Simulation summary

When one Co atom on free-standing pristine monolayer 1H-WSe2, at 4% biaxial tension is calculated with HSE06+rVV10 on r2SCAN+rVV10 geometries (remark: not checked against measurements), the barrier to pass through the sheet from its deepest site is 1.22 eV.